Computed values

V3Si0.25Ga0.75 [Pm-3n], statistically disordered mixed crystal by DFT (r2SCAN) => average V–Si nearest-neighbor distance 2.62 Å, average V–Ga nearest-neighbor distance 2.68 Å